| compound | case | functional | remark | result |
|---|---|---|---|---|
| aminated monoclinic HfO2(001), with 3.8 bridging NH2 and 3.8 bridging OH per nm² | band of the scissor of NH2 bonded to two Hf (4 modes per cell), 1.1 nm² cell | rev-vdW-DF2 | not checked against measurements | per-cell infrared absorption intensity for light polarized normal to the surface 84 km/mol |
| Si(110) slab with H atoms on the remaining surface sites | band of the bend of SiH bonded to three Si (4 modes per cell) at the reacting site before the step Si2H5* → SiH* + SiH4(g) (at two bonded surface atoms (Si-Si2H5 and Si-H)), 1.3 nm² cell | DFT-PBEsol | not checked against measurements; rough, from few k-points | in-plane infrared intensity I_x + I_y per cell 1000 km/mol |
| dried amorphous SiO2, with strained, exposed Si and 1.4 free OH per nm² | band of the antisymmetric Si-O stretch of O bonded to two Si (one mode per cell) at the reacting site after the step O-H* + SiMe3(NMe2) → O-SiMe3* + HNMe2, 1.5 nm² cell | r2SCAN+rVV10 | not checked against measurements; one small patch, and a learned potential made the glass; the product may have lower forms | per-cell infrared absorption intensity for light polarized normal to the surface 140 km/mol |
| (0001) face of beta-Si₃N₄ carrying 6.0 NH₂ sites and 6.0 NH sites per nm² | band of the C-H stretch of CH3 bonded to N (the 2nd highest in wavenumber of 3 such; one mode per cell) at the reacting site after the step N-H* + HfCp(NMe2)3 → N-Hf(C5H5)(NMe2)2* + HNMe2, 1.5 nm² cell | r2SCAN+rVV10 | not checked against measurements; the product may have lower forms | per-cell infrared absorption intensity for light polarized normal to the surface 1.0 km/mol |
| OH/H₂O-terminated AlN(0001) (3:1 ratio, all surface Al atoms capped) | band of the scissor of OH2 bonded to Al (the higher in wavenumber of 2 such; one mode per cell), 1.0 nm² cell | DFT-PBEsol | not checked against measurements; the slab has an unscreened polarization field; rough, from few k-points | in-plane infrared intensity I_x + I_y per cell 120 km/mol |
| uncovered (0001) face of ruthenium | band of the C-C stretch of CH bonded to two C and Ru (mixed with the bend of CH bonded to two C and Ru; the highest in wavenumber of 4 such; 2 modes per cell) at the reacting site after the step aniline → NHPh* + H* (aniline dissociates at a bond to H), 1.0 nm² cell | rev-vdW-DF2 | not checked against measurements; the product may have lower forms | per-cell infrared absorption intensity for light polarized normal to the surface 1.5 km/mol |
| clean Si0.25Ge0.75(001)-2×1 | band of the Si-H stretch of SiH3 bonded to Si (one mode per cell) at the reacting site after the step SiH4(g) → SiH3* + H* (at the two atoms of one dimer (bare Si and bare Si)), 2.5 nm² cell | DFT-PBEsol | not checked against measurements; the product may have lower forms; rough, from few k-points | in-plane infrared intensity I_x + I_y per cell 67 km/mol |
| GaN(0001), with OH on three in four of the top Ga atoms and H2O on the rest | band of the bend of OH bonded to Ga (mixed with the wag of OH2 bonded to Ga; the higher in wavenumber of 2 such; 7 modes per cell), 1.0 nm² cell | DFT-PBEsol | not checked against measurements; the slab has an unscreened polarization field; rough, from few k-points | in-plane infrared intensity I_x + I_y per cell 820 km/mol |
| dimerized Ge(100)-(2×1) slab with one Ge–OH and one Ge–H bond per dimer (all Ge–OH on the same side of the row) | band of the Hf-N stretch of N bonded to two C and Hf (mixed with the rock of CH3 bonded to N; 2 modes per cell) at the reacting site after the step O-H* + Hf(NMe2)4 → O-Hf(NMe2)3* + HNMe2, 1.3 nm² cell | DFT-PBEsol | not checked against measurements; the product may have lower forms; rough, from few k-points | in-plane infrared intensity I_x + I_y per cell 120 km/mol |
| α-Al₂O₃(0001) (hydroxylated, bridging OH: 15.3 nm⁻²) | band of the umbrella of CH3 bonded to O (3 modes per cell) at the reacting site after the step O-H* + Hf(OMe)4 → O-Hf(OMe)3* + MeOH, 1.4 nm² cell | rev-vdW-DF2 | not checked against measurements; the product may have lower forms | per-cell infrared absorption intensity for light polarized normal to the surface 0.8 km/mol |
| hydroxyl-covered (0001) facet of hexagonal-phase La₂O₃ (10.0 OH/nm²) | band of the bend of OH bonded to three La (mixed with the bend of OH bonded to two La; the 4th highest in wavenumber of 6 such; 5 modes per cell), 1.2 nm² cell | DFT-PBEsol | not checked against measurements; one of several forms of this termination; rough, from few k-points | in-plane infrared intensity I_x + I_y per cell 370 km/mol |
| H/Si₀.₅Ge₀.₅(100)-(2×1) with two H per dimer (one on each atom) | band of the Ge-H stretch of GeH bonded to three Si (one mode per cell) at the reacting site before the step Si-H* + MoO2Cl2 → Si-MoO2Cl* + HCl, 1.2 nm² cell | DFT-PBEsol | not checked against measurements; one random arrangement of the alloy | per-cell infrared absorption intensity for light polarized normal to the surface 27 km/mol |
| a-InGaZnO₄ surface at a coverage of 6.9 OH/nm² | band of the O-H stretch of OH bonded to two Zn (the higher in wavenumber of 2 such; one mode per cell), 1.2 nm² cell | DFT-PBEsol | not checked against measurements; one small patch, and a learned potential made the glass | per-cell infrared absorption intensity for light polarized normal to the surface 14 km/mol |
| clean AlAs(110) | band of the skeletal bend at C bonded to As and three C (mixed with the bend of AsH bonded to Al and C; bend of AsH bonded to three Al; the 2nd highest in wavenumber of 3 such; one mode per cell) at the reacting site after the step AsH2C(CH3)3(g) → AsHC(CH3)3* + H* (at two bonded surface atoms (bare Al and bare As)), 1.4 nm² cell | rev-vdW-DF2 | not checked against measurements; the product may have lower forms | per-cell infrared absorption intensity for light polarized normal to the surface 0.2 km/mol |
| OH-terminated monoclinic ZrO₂(1̄11) (4.5 bridging OH nm⁻²) | band of the bend of OH bonded to two Zr (the 3rd highest in wavenumber of 4 such; one mode per cell) at the reacting site after the step O-H* + MoO2Cl2 → O-MoO2Cl* + HCl, 1.3 nm² cell | DFT-PBEsol | not checked against measurements; the product may have lower forms; rough, from few k-points | in-plane infrared intensity I_x + I_y per cell 260 km/mol |